Relaxed structures from a DFT study of a Ga vacancy near the interface of SiO2 on GaN(1-100)

They can include metastable forms and reference structures, such as a clean host or a free molecule. Learned potentials proposed many of the starting structures, and made any amorphous part.

A periodic cell (Ga79H4N80O70Si35, net moment 3 μB), relaxed in r2SCAN:
268
Lattice="12.7344 0 0 0 10.3688 0 -0.7418 0.9081 25.2844" pbc="T T T"
N 10.883 4.713 0.389
Ga 10.857 2.749 0.552
N 1.413 4.76 0.646
N 4.577 4.845 0.625
Ga 10.928 7.937 0.639
Ga 1.405 8.04 0.597
N 10.847 9.887 0.631
N 1.477 10.026 0.592
Ga 1.453 2.817 0.666
N 7.715 4.616 0.687
Ga 7.739 8.021 0.692
Ga 4.605 2.887 0.797
Ga 4.555 8.067 0.806
N 4.628 10.02 0.826
Ga 7.73 2.703 0.936
N 7.701 9.99 0.9
N 12.515 2.123 1.311
Ga 12.483 5.417 1.418
Ga 12.523 0.206 1.49
Ga 9.338 5.372 1.538
Ga 6.174 5.432 1.65
Ga 2.975 5.489 1.595
N 9.344 7.315 1.621
N 12.55 7.38 1.569
Ga 9.352 0.213 1.719
Ga 2.99 0.283 1.693
N 2.994 2.236 1.678
N 9.406 2.16 1.712
N 2.925 7.426 1.674
N 6.164 7.374 1.685
Ga 6.153 0.27 1.838
N 6.117 2.21 1.829
N 12.509 4.984 3.321
N 2.981 4.816 3.429
N 9.346 4.78 3.408
Ga 12.535 7.985 3.42
N 12.531 9.962 3.361
Ga 9.396 2.837 3.5
Ga 2.965 2.869 3.489
N 6.157 4.806 3.489
Ga 2.946 8.027 3.504
Ga 6.163 8.005 3.525
Ga 9.353 7.97 3.463
N 9.358 9.924 3.517
N 2.968 9.98 3.496
Ga 6.156 2.858 3.604
N 6.153 9.954 3.611
Ga 1.369 5.415 4.347
Ga 1.34 0.247 4.363
Ga 10.98 0.217 4.373
N 7.782 2.193 4.439
Ga 4.554 5.446 4.402
Ga 7.771 5.424 4.39
Ga 10.935 5.402 4.353
N 1.364 7.38 4.418
N 4.545 7.391 4.425
N 7.766 7.368 4.42
N 10.955 7.367 4.392
Ga 7.781 0.234 4.45
Ga 4.539 0.254 4.456
N 10.831 2.12 4.511
N 1.497 2.152 4.475
N 4.545 2.208 4.453
Ga 1.352 2.848 6.241
N 1.365 4.797 6.199
N 4.561 4.797 6.239
N 7.765 4.786 6.231
N 10.939 4.79 6.207
Ga 10.958 8.006 6.238
N 1.365 9.968 6.214
N 10.957 9.954 6.225
Ga 4.552 2.842 6.272
Ga 7.775 2.83 6.267
Ga 10.954 2.841 6.262
Ga 1.372 8.018 6.254
Ga 4.548 8.022 6.268
Ga 7.762 8.014 6.258
N 4.545 9.972 6.273
N 7.765 9.965 6.274
Ga 2.955 5.435 7.143
N 2.956 2.199 7.161
N 6.166 2.199 7.162
N 9.355 2.195 7.2
N 12.522 2.192 7.177
Ga 6.168 5.429 7.151
Ga 9.356 5.422 7.158
Ga 12.52 5.432 7.153
N -0.197 7.379 7.21
N 2.956 7.386 7.205
N 6.151 7.38 7.168
N 9.366 7.373 7.16
Ga -0.205 10.604 7.161
Ga 2.944 10.613 7.16
Ga 6.153 10.61 7.16
Ga 9.371 10.608 7.156
Ga -0.223 2.836 8.998
Ga 2.962 2.839 8.979
Ga 6.168 2.841 8.992
Ga 9.342 2.836 9.034
N -0.22 4.793 8.996
N 2.955 4.797 8.976
N 6.171 4.795 8.992
N 9.354 4.786 9.001
Ga 6.144 8.018 9.007
Ga 9.372 8.018 8.99
N -0.204 9.966 8.996
N 2.955 9.971 8.992
N 6.146 9.967 8.984
N 9.355 9.972 8.991
Ga -0.179 8.019 9.062
Ga 2.957 8.027 9.061
N 1.372 2.177 9.87
N 4.569 2.186 9.869
Ga 4.56 5.442 9.878
Ga 7.768 5.408 9.938
Ga 1.37 5.456 9.914
N 7.765 7.36 9.863
Ga 1.38 10.581 9.941
Ga 4.551 10.594 9.908
Ga 7.739 10.624 9.876
Ga 10.946 10.609 9.915
N 7.739 2.211 9.959
N 10.933 2.2 9.953
Ga 10.931 5.414 9.955
N 4.551 7.392 9.983
N 10.953 7.368 9.955
N 1.402 7.4 10.084
Ga 1.378 2.87 11.645
Ga 7.774 8.035 11.648
Ga 4.553 2.846 11.667
N 1.36 4.833 11.723
N 4.561 4.804 11.682
N 4.531 9.959 11.73
N 7.722 9.98 11.677
N 10.948 9.953 11.731
Ga 7.712 2.834 11.819
Ga 10.94 2.849 11.788
N 7.786 4.777 11.799
N 10.907 4.796 11.807
Ga 4.574 8.025 11.849
Ga 10.957 8.005 11.777
N 1.386 9.933 11.766
Ga 1.412 8.013 12.021
N 2.952 2.227 12.526
N -0.163 2.147 12.619
N 6.25 7.335 12.614
Ga 9.325 10.584 12.599
N 6.088 2.14 12.724
N 9.335 2.148 12.652
Ga 2.983 5.413 12.658
Ga 6.147 5.379 12.656
N 9.321 7.421 12.654
Ga -0.203 10.546 12.7
Ga 6.134 10.546 12.669
Ga 2.961 10.615 12.725
Ga -0.215 5.369 12.758
Ga 9.341 5.44 12.811
N -0.243 7.322 12.913
N 3.101 7.368 13.115
H 9.361 2.423 13.636
Si 2.894 2.864 14.169
O 5.991 4.41 14.188
O 2.884 4.451 14.162
O 6.094 9.538 14.194
O 9.163 9.775 14.197
H 2.887 10.281 14.201
Si 0.035 2.76 14.251
Si 5.757 2.837 14.329
O -0.192 4.342 14.262
Si 6.373 7.966 14.262
Si 9.219 8.179 14.262
O -0.226 9.615 14.277
Si 12.151 8.074 14.519
O 9.462 5.024 14.585
O 1.507 2.299 14.789
O 4.273 2.355 14.829
Si 3.632 7.478 14.895
O 7.83 7.597 14.897
O 10.606 7.75 14.948
O 5.212 7.077 14.954
O 11.645 1.922 15.055
O 6.678 2.145 15.425
O 3.683 8.917 15.688
O 0.17 7.379 15.76
O 2.854 6.446 15.86
Si 9.358 4.71 16.159
O 7.899 4.133 16.516
Si 11.368 2.295 16.6
O 10.383 3.542 16.608
Si 7.273 2.694 16.818
O 8.254 1.472 17.131
O 9.613 5.887 17.235
O 0.04 2.721 17.258
Si 3.898 9.172 17.292
O 10.783 1.035 17.422
Si 0.099 7.595 17.379
Si 2.787 6.422 17.493
O 0.402 9.176 17.566
O 2.8 10.306 17.663
O 1.245 6.597 17.948
O 3.632 7.719 17.978
O 5.293 9.638 18
O 6.294 2.938 18.063
Si 9.36 1.077 18.196
O 3.423 5.104 18.176
O 11.479 7.304 18.189
Si 1.436 9.998 18.482
Si 10.117 6.545 18.616
Si 0.428 2.513 18.811
O 9.029 10.023 18.805
O 0.811 0.975 19.074
O 1.635 3.48 19.129
O 8.934 7.51 19.138
O 9.395 2.24 19.326
Si 3.105 4.019 19.348
O 4.141 2.791 19.365
Si 5.728 2.554 19.516
Si 5.629 9.846 19.602
O 11.934 2.945 19.745
O 1.819 9.008 19.675
Si 8.552 8.899 19.843
O 6.042 1.017 19.856
O 10.433 5.597 19.918
O 6.937 8.979 20.05
Si 10.585 2.394 20.419
O 4.307 9.546 20.513
O 6.366 3.433 20.727
O 3.153 4.648 20.827
Si 2.907 8.763 20.823
O 10.892 0.907 20.941
O 3.283 7.212 20.879
O 8.159 5.332 21.144
O 5.478 5.848 21.222
O 9.423 9.091 21.214
Si 9.76 5.08 21.308
O 10.083 3.498 21.48
Si 6.681 4.798 21.531
Si 3.877 5.888 21.522
O 12.062 8.983 21.768
Si 10.716 9.908 21.783
O 2.067 9.135 22.144
O 10.346 5.773 22.688
Si 0.586 9.282 22.784
O 3.474 5.812 23.102
O 0.323 10.871 23.11
O 6.69 4.679 23.156
O 10.535 10.428 23.297
O 2.643 0.882 23.836
O 8.207 11.03 23.813
O 8.261 6.612 23.92
O 5.433 11.076 23.883
Si 9.867 6.478 24.077
O 5.627 6.828 24.121
O 0.548 8.419 24.148
Si 6.894 5.858 24.239
Si 9.739 1.03 24.271
Si 1.11 1.283 24.254
O 10.056 2.604 24.328
O 0.826 2.855 24.348
O 10.432 7.936 24.35
Si 4.037 6.636 24.363
Si 6.865 1.172 24.54
Si 4.037 1.305 24.498
O 4.08 2.902 24.538
O 3.476 8.116 24.52
H 7.045 8.728 24.47
O 6.965 2.745 24.656
H 0.717 6.007 24.964

A periodic cell (Ga79H4N80O70Si35, charge +1, net moment 4 μB), relaxed in r2SCAN:
268
Lattice="12.7344 0 0 0 10.3688 0 -0.7418 0.9081 25.2844" pbc="T T T"
N 10.88 4.715 0.38
Ga 10.842 2.755 0.521
Ga 1.472 2.829 0.637
N 1.416 4.77 0.631
N 4.577 4.849 0.621
Ga 10.92 7.941 0.625
Ga 1.417 8.043 0.584
N 10.847 9.888 0.624
N 1.482 10.027 0.586
N 7.716 4.619 0.681
Ga 7.736 8.026 0.681
Ga 4.613 2.895 0.786
Ga 4.56 8.071 0.798
N 4.628 10.024 0.82
Ga 7.727 2.708 0.924
N 7.702 9.995 0.893
N 12.518 2.118 1.263
Ga 12.479 5.441 1.367
Ga 12.524 0.193 1.46
Ga 9.333 5.378 1.524
Ga 6.175 5.438 1.641
Ga 2.981 5.499 1.585
N 9.343 7.318 1.615
N 12.551 7.394 1.566
Ga 9.351 0.214 1.709
Ga 2.993 0.285 1.683
N 2.993 2.243 1.672
N 9.412 2.164 1.708
N 2.928 7.431 1.672
N 6.165 7.379 1.682
Ga 6.154 0.272 1.831
N 6.119 2.213 1.825
N 12.51 5.051 3.306
N 2.98 4.824 3.426
N 9.349 4.787 3.404
Ga 12.536 7.997 3.415
N 12.531 9.991 3.355
Ga 3.006 2.884 3.475
Ga 9.355 2.851 3.486
N 6.158 4.809 3.484
Ga 2.957 8.031 3.499
Ga 6.164 8.008 3.521
Ga 9.344 7.972 3.454
N 9.352 9.926 3.51
N 2.974 9.984 3.49
Ga 6.158 2.863 3.598
N 6.154 9.957 3.605
Ga 1.354 0.211 4.37
Ga 10.966 0.178 4.379
N 7.779 2.193 4.443
Ga 1.391 5.447 4.358
Ga 7.764 5.431 4.393
Ga 10.915 5.433 4.362
Ga 4.562 5.453 4.405
N 1.364 7.401 4.416
N 4.547 7.395 4.425
N 7.766 7.372 4.419
N 10.955 7.387 4.389
Ga 7.775 0.231 4.452
Ga 4.546 0.252 4.458
N 1.567 2.132 4.514
N 4.551 2.209 4.456
N 10.757 2.098 4.551
N 1.363 4.807 6.195
N 4.561 4.801 6.236
N 7.765 4.789 6.228
N 10.941 4.799 6.202
N 1.367 9.972 6.218
N 10.956 9.958 6.228
Ga 4.559 2.848 6.279
Ga 7.769 2.836 6.275
Ga 1.36 2.867 6.284
Ga 10.946 2.86 6.305
Ga 1.375 8.021 6.268
Ga 4.551 8.025 6.273
Ga 7.76 8.016 6.263
Ga 10.957 8.008 6.251
N 4.546 9.975 6.272
N 7.764 9.968 6.273
N 2.96 2.2 7.161
N 6.166 2.199 7.164
N 9.351 2.195 7.2
N 12.522 2.197 7.176
Ga 2.963 5.442 7.152
Ga 6.168 5.432 7.159
Ga 9.349 5.428 7.168
Ga 12.52 5.443 7.163
N -0.197 7.386 7.211
N 2.958 7.39 7.205
N 6.152 7.382 7.168
N 9.365 7.376 7.161
Ga -0.205 10.605 7.17
Ga 2.951 10.611 7.172
Ga 6.154 10.61 7.168
Ga 9.365 10.605 7.167
Ga -0.224 2.839 9.014
Ga 2.965 2.841 8.993
Ga 6.168 2.842 9.002
Ga 9.34 2.838 9.049
N -0.22 4.794 8.994
N 2.954 4.797 8.975
N 6.171 4.795 8.992
N 9.354 4.786 9.001
Ga 6.144 8.018 9.016
Ga 9.371 8.018 9.001
N -0.204 9.969 8.997
N 2.955 9.972 8.995
N 6.146 9.968 8.985
N 9.355 9.973 8.994
Ga -0.178 8.021 9.075
Ga 2.957 8.027 9.071
N 1.373 2.177 9.871
N 4.569 2.184 9.87
Ga 4.561 5.443 9.886
Ga 7.767 5.408 9.947
Ga 1.371 5.458 9.922
N 7.765 7.36 9.865
Ga 4.552 10.592 9.919
Ga 7.738 10.623 9.886
Ga 10.945 10.609 9.925
N 7.739 2.21 9.96
N 10.932 2.2 9.954
Ga 10.93 5.416 9.964
N 4.552 7.392 9.985
N 10.953 7.368 9.957
Ga 1.381 10.581 9.952
N 1.402 7.401 10.086
Ga 4.553 2.845 11.676
Ga 1.378 2.869 11.654
N 1.359 4.831 11.725
N 4.561 4.801 11.684
Ga 7.773 8.033 11.656
N 4.531 9.957 11.734
N 7.722 9.978 11.68
N 10.947 9.952 11.735
Ga 7.711 2.833 11.83
Ga 10.94 2.848 11.799
N 7.785 4.774 11.799
N 10.907 4.795 11.808
Ga 10.958 8.003 11.787
N 1.385 9.931 11.769
Ga 4.573 8.023 11.859
Ga 1.413 8.012 12.036
N 2.951 2.224 12.528
N -0.163 2.144 12.62
N 6.25 7.332 12.616
Ga 9.325 10.581 12.609
N 6.088 2.137 12.725
N 9.335 2.146 12.655
Ga 2.983 5.412 12.665
Ga 6.146 5.378 12.663
N 9.32 7.418 12.657
Ga -0.203 10.545 12.708
Ga 6.134 10.544 12.677
Ga 2.961 10.613 12.732
Ga -0.215 5.368 12.764
Ga 9.34 5.438 12.817
N -0.243 7.32 12.916
N 3.098 7.366 13.116
H 9.361 2.421 13.64
Si 2.894 2.86 14.175
O 2.882 4.447 14.164
O 5.991 4.406 14.188
O 6.093 9.533 14.197
O 9.161 9.77 14.202
H 2.885 10.274 14.207
Si 0.034 2.756 14.257
Si 5.757 2.833 14.335
O -0.192 4.338 14.263
Si 6.372 7.961 14.268
Si 9.217 8.175 14.269
O -0.226 9.611 14.28
Si 12.151 8.071 14.527
O 9.46 5.011 14.584
O 1.507 2.293 14.789
O 4.274 2.349 14.829
Si 3.631 7.475 14.905
O 7.829 7.59 14.899
O 10.606 7.744 14.95
O 5.209 7.069 14.952
O 11.642 1.917 15.054
O 6.681 2.138 15.424
O 3.686 8.915 15.69
O 0.17 7.374 15.764
O 2.85 6.443 15.865
Si 9.355 4.701 16.16
O 7.896 4.126 16.518
Si 11.367 2.289 16.601
O 10.379 3.534 16.608
Si 7.275 2.685 16.82
O 8.257 1.462 17.127
O 9.614 5.884 17.227
O 0.04 2.721 17.253
Si 3.897 9.172 17.296
O 10.787 1.028 17.425
Si 0.098 7.594 17.384
Si 2.784 6.42 17.499
O 0.4 9.175 17.566
O 2.797 10.306 17.662
O 1.242 6.596 17.955
O 3.628 7.719 17.981
O 5.291 9.638 18.004
O 6.296 2.924 18.065
Si 9.361 1.064 18.193
O 3.422 5.104 18.182
O 11.475 7.304 18.192
Si 1.432 10.001 18.48
Si 10.115 6.539 18.61
Si 0.425 2.515 18.808
O 9.033 10.008 18.799
O 0.809 0.977 19.073
O 1.626 3.486 19.136
O 8.928 7.496 19.14
O 9.388 2.222 19.329
Si 3.103 4.011 19.345
O 4.133 2.778 19.352
Si 5.72 2.545 19.514
Si 5.628 9.841 19.605
O 11.926 2.942 19.739
O 1.813 9.014 19.679
Si 8.549 8.889 19.837
O 6.035 1.012 19.869
O 10.431 5.585 19.909
O 6.937 8.974 20.052
Si 10.582 2.386 20.414
O 4.308 9.531 20.519
O 6.348 3.434 20.727
O 3.167 4.629 20.831
Si 2.904 8.755 20.817
O 10.898 0.903 20.949
O 3.265 7.199 20.87
O 8.155 5.326 21.144
O 5.478 5.859 21.226
O 9.422 9.083 21.211
Si 9.755 5.069 21.295
O 10.078 3.489 21.478
Si 6.674 4.799 21.522
Si 3.875 5.883 21.512
O 12.06 8.968 21.766
Si 10.716 9.897 21.772
O 2.07 9.12 22.148
O 10.34 5.766 22.68
Si 0.586 9.267 22.774
O 3.475 5.813 23.098
O 0.321 10.856 23.108
O 6.685 4.686 23.154
O 10.537 10.408 23.296
O 2.645 0.886 23.829
O 8.209 11.03 23.806
O 8.259 6.628 23.923
O 5.435 11.081 23.879
Si 9.864 6.48 24.056
O 5.627 6.841 24.13
O 0.544 8.408 24.147
Si 1.111 1.277 24.238
Si 6.891 5.866 24.227
Si 9.743 1.022 24.253
O 10.068 2.596 24.316
O 0.816 2.849 24.336
Si 4.035 6.641 24.352
O 10.447 7.927 24.353
Si 6.868 1.175 24.53
Si 4.039 1.309 24.488
O 4.081 2.906 24.533
O 3.466 8.118 24.521
H 7.048 8.738 24.46
O 6.98 2.748 24.649
H 0.728 6.02 24.95

A periodic cell (Ga79H4N80O70Si35, charge +2, net moment 1 μB), relaxed in r2SCAN:
268
Lattice="12.7344 0 0 0 10.3688 0 -0.7418 0.9081 25.2844" pbc="T T T"
N 10.87 4.574 0.289
Ga 10.965 2.628 0.518
N 1.403 4.74 0.533
N 4.555 4.879 0.636
Ga 12.488 5.725 0.574
Ga 10.926 7.991 0.65
Ga 1.442 8.151 0.601
N 10.837 9.913 0.627
N 1.459 10.111 0.581
Ga 1.259 2.747 0.692
N 7.735 4.637 0.669
Ga 7.73 8.036 0.669
Ga 4.561 2.927 0.783
Ga 4.563 8.098 0.797
N 4.603 10.056 0.816
Ga 7.742 2.723 0.915
N 7.691 10.007 0.881
Ga 12.504 0.352 1.438
Ga 9.379 5.342 1.506
N 12.572 7.4 1.535
Ga 2.944 5.537 1.574
Ga 6.18 5.451 1.636
N 9.367 7.298 1.575
Ga 9.332 0.21 1.716
Ga 2.978 0.333 1.687
N 9.455 2.15 1.689
N 2.901 2.286 1.681
N 6.168 7.396 1.675
N 2.92 7.478 1.677
Ga 6.143 0.299 1.819
N 6.101 2.243 1.808
N 12.509 10.011 3.312
N 9.402 4.764 3.382
N 3.012 4.878 3.418
Ga 9.372 7.943 3.442
Ga 12.552 7.992 3.386
Ga 9.39 2.816 3.488
Ga 2.996 2.952 3.469
N 6.182 4.823 3.477
Ga 6.177 8.031 3.514
Ga 2.952 8.08 3.508
N 9.351 9.899 3.505
N 2.925 10.059 3.503
Ga 6.15 2.872 3.592
N 6.139 9.981 3.593
N 0.076 3.074 3.904
N -0.006 4.328 3.855
Ga 1.283 0.303 4.342
N 1.23 2.418 4.348
Ga 7.773 0.233 4.446
Ga 10.952 0.198 4.38
N 4.504 2.242 4.443
N 7.774 2.198 4.42
Ga 7.793 5.428 4.386
Ga 10.925 5.353 4.402
Ga 4.606 5.495 4.405
N 11.006 7.303 4.353
N 1.363 7.392 4.408
N 4.551 7.436 4.416
N 7.785 7.37 4.4
Ga 4.534 0.281 4.459
Ga 1.52 5.467 4.483
N 10.786 2.1 4.559
N 4.579 4.829 6.23
N 7.787 4.79 6.217
N 10.96 4.788 6.237
Ga 10.974 7.993 6.237
N 10.963 9.94 6.215
N 1.363 10.034 6.176
Ga 7.78 2.833 6.266
Ga 10.931 2.836 6.316
Ga 4.568 2.876 6.277
N 1.42 4.835 6.295
Ga 7.776 8.02 6.255
Ga 1.38 8.061 6.263
Ga 4.568 8.052 6.275
N 4.55 10 6.264
N 7.767 9.971 6.262
Ga 1.376 2.911 6.362
N 2.967 2.215 7.146
N 9.38 7.375 7.147
Ga 2.956 0.258 7.168
N -0.205 2.205 7.18
N 6.168 2.213 7.151
N 9.345 2.189 7.214
Ga 6.193 5.443 7.159
Ga 9.357 5.429 7.184
Ga -0.201 5.461 7.202
Ga 3.015 5.482 7.208
N -0.179 7.403 7.207
N 2.968 7.429 7.198
N 6.166 7.393 7.158
Ga -0.21 10.611 7.173
Ga 6.162 10.623 7.167
Ga 9.37 10.6 7.165
Ga -0.223 2.845 9.031
Ga 6.177 2.849 9.001
Ga 2.978 2.851 9.004
N -0.21 4.801 9.013
N 2.979 4.807 9.002
N 6.183 4.802 8.986
N 9.363 4.788 9.007
Ga 6.155 8.027 9.015
Ga 9.382 8.021 8.998
N -0.196 9.978 8.994
N 2.958 9.99 8.986
N 6.152 9.976 8.978
N 9.361 9.973 8.989
Ga 9.339 2.837 9.058
Ga -0.169 8.032 9.084
Ga 2.967 8.047 9.081
N 1.382 2.188 9.871
N 4.578 2.191 9.869
Ga 1.384 5.467 9.939
Ga 4.584 5.453 9.907
N 7.775 7.364 9.859
Ga 4.56 10.6 9.92
Ga 7.744 10.626 9.888
Ga 10.949 10.611 9.928
N 7.739 2.212 9.963
N 10.935 2.202 9.958
Ga 7.775 5.412 9.953
Ga 10.935 5.419 9.978
N 4.563 7.402 9.982
N 10.962 7.372 9.953
Ga 1.386 10.591 9.957
N 1.413 7.411 10.085
Ga 4.561 2.847 11.683
Ga 1.385 2.874 11.663
N 1.368 4.835 11.734
N 4.573 4.804 11.695
Ga 7.779 8.034 11.657
N 4.535 9.961 11.731
N 7.728 9.978 11.679
N 10.953 9.954 11.734
Ga 7.713 2.834 11.835
Ga 10.945 2.85 11.809
N 7.786 4.775 11.796
N 10.913 4.796 11.814
Ga 10.963 8.005 11.789
N 1.391 9.937 11.77
Ga 4.58 8.028 11.867
Ga 1.422 8.019 12.046
N 2.958 2.227 12.533
N -0.156 2.148 12.626
N 6.256 7.333 12.617
Ga 9.329 10.582 12.612
N 6.093 2.137 12.728
N 9.338 2.146 12.656
Ga 2.992 5.416 12.674
Ga 6.156 5.378 12.678
N 9.325 7.416 12.655
Ga -0.199 10.549 12.713
Ga 6.14 10.545 12.68
Ga 2.968 10.617 12.738
Ga -0.209 5.37 12.773
Ga 9.34 5.435 12.814
N -0.237 7.322 12.912
N 3.103 7.369 13.122
H 9.361 2.426 13.64
Si 2.901 2.864 14.183
O 6.007 4.401 14.199
O 2.89 4.451 14.17
O 6.093 9.533 14.198
O 9.169 9.767 14.202
H 2.898 10.268 14.211
Si 0.04 2.76 14.265
Si 5.765 2.83 14.342
O -0.195 4.341 14.271
Si 6.376 7.961 14.27
Si 9.222 8.171 14.269
O -0.224 9.611 14.28
Si 12.155 8.07 14.524
O 9.411 4.958 14.565
O 1.513 2.3 14.799
O 4.279 2.351 14.834
Si 3.635 7.468 14.917
O 7.834 7.589 14.898
O 10.611 7.732 14.943
O 5.214 7.067 14.952
O 11.656 1.912 15.061
O 6.682 2.121 15.428
O 3.685 8.905 15.707
O 0.18 7.37 15.755
O 2.86 6.43 15.878
Si 9.321 4.668 16.145
Si 11.345 2.269 16.603
O 10.346 3.505 16.6
O 7.875 4.096 16.557
Si 7.247 2.653 16.842
O 8.202 1.411 17.166
O 9.598 5.883 17.168
O -0.01 2.714 17.303
Si 3.889 9.156 17.314
O 10.755 0.991 17.393
Si 0.091 7.58 17.374
Si 2.776 6.405 17.511
O 0.391 9.159 17.572
O 2.791 10.289 17.685
O 1.229 6.581 17.954
O 3.617 7.704 18.002
O 5.284 9.623 18.021
O 6.253 2.897 18.077
Si 9.347 1.021 18.188
O 3.397 5.087 18.209
O 11.457 7.291 18.165
Si 1.421 9.98 18.49
Si 10.094 6.521 18.554
Si 0.395 2.487 18.847
O 9.064 9.97 18.828
O 0.789 0.949 19.091
O 8.904 7.459 19.112
O 1.591 3.468 19.167
O 9.392 2.174 19.325
O 4.1 2.763 19.391
Si 3.067 3.995 19.37
Si 5.688 2.526 19.532
Si 5.617 9.825 19.62
O 1.792 8.997 19.697
O 11.916 2.868 19.827
O 10.404 5.533 19.833
Si 8.538 8.842 19.832
O 6.013 0.997 19.898
O 6.931 8.957 20.06
Si 10.538 2.345 20.451
O 4.3 9.505 20.538
O 6.319 3.423 20.744
Si 2.886 8.754 20.833
O 3.122 4.617 20.858
O 3.216 7.194 20.919
O 10.788 0.895 21.101
O 8.105 5.35 21.06
Si 9.693 5.045 21.201
O 9.413 8.989 21.219
O 5.433 5.848 21.257
O 9.988 3.477 21.461
Si 6.649 4.803 21.504
Si 3.829 5.87 21.536
O 12.054 8.953 21.786
Si 10.673 9.826 21.809
O 2.057 9.157 22.166
O 10.279 5.757 22.589
Si 0.575 9.294 22.785
O 6.759 4.725 23.142
O 3.442 5.807 23.131
O 0.27 10.88 23.123
O 10.469 10.2 23.387
O 2.614 0.932 23.817
O 8.193 11.053 23.783
O 8.254 6.732 23.927
O 5.411 11.112 23.878
Si 9.813 6.36 23.994
O 5.612 6.847 24.131
Si 9.736 0.976 24.234
Si 1.083 1.335 24.215
Si 6.896 5.903 24.22
O 0.534 8.452 24.181
O 10.146 2.531 24.266
O 0.778 2.902 24.337
Si 4.018 6.657 24.359
H 7.028 8.77 24.444
Si 6.853 1.197 24.516
Si 4.013 1.343 24.481
O 4.051 2.939 24.537
O 10.659 7.67 24.494
O 3.459 8.139 24.525
O 6.971 2.769 24.64
H 0.97 5.738 24.839
